{"compound": "monoclinic ZrO2", "space_group": "P21/c", "system": "Cl on O's site next to Ge on Zr's site, charge 0, spin 1/2, on the O site with 3 Zr at a mean 2.09 Å, about C1 symmetry, nucleus: Ge with 4 O at 1.82 to 2.16 Å and 1 Cl at 2.43 Å, part of the defect and with the most spin", "method": "r2SCAN on HSE06 geometries", "remark": "this charge is never the stable one; the isotropic part lacks core polarization", "isotropic ⁷³Ge hyperfine coupling a [MHz]": -1079, "axial ⁷³Ge hyperfine coupling b (A∥ = a + 2b) [MHz]": -11.5}
{"compound": "amorphous oxide of Ga and Zn in the atomic ratio 2:1", "system": "Zn atom (bonded to 4 O and 1 H; to 4 O without the defect; 2.10 Å from the defect) at interstitial H (charge -1; as H on metal; nearest metals Ga at 1.6 Å, Zn at 2.1 Å, Zn at 2.8 Å, Ga at 2.9 Å and Zn at 3.5 Å)", "method": "LAK on r2SCAN geometries", "remark": "such values missed their lab check; a learned potential made the glass; usually not the lowest form at this charge; includes a lasting rearrangement of the glass", "quadrupole coupling C_Q of ⁶⁷Zn [MHz]": 39.4}
{"compound": "missing O atom with H added, near the boundary of amorphous ZrO2 on amorphous Al2O3", "system": "1.9 Å into the amorphous Al2O3 from interface 1", "method": "r2SCAN", "remark": "one site in one model; a lower structure may be missing; the passivant doesn't stay bonded at the defect; includes a wider rearrangement of the stack; not checked against measurements", "binding energy (positive if bound) relative to a free H atom (Fermi level at the VBM of amorphous ZrO2) [eV]": 4.37, "binding energy (positive if bound) relative to a free H atom (Fermi level at mid-gap of amorphous ZrO2) [eV]": 2.37}
{"compound": "rutile tin(IV) oxide", "space_group": "P42/mnm", "system": "Ga replacing Sn adjacent to N replacing O, charge -1, spin 1/2, about C2v symmetry, nucleus: O with 3 Sn at 2.05 to 2.07 Å, 3.22 Å from the atom with the most spin, mean of 2 alike", "method": "HSE06", "isotropic ¹⁷O hyperfine coupling a [MHz]": 2.43, "axial ¹⁷O hyperfine coupling b (A∥ = a + 2b) [MHz]": 0.30, "quadrupole coupling eQVzz/h of ¹⁷O [MHz]": 6.36, "field-gradient asymmetry η": 0.18, "net spin on the atom (in its Voronoi cell) [electrons]": -0.003, "net p spin on the atom (in its PAW sphere) [electrons]": -0.002}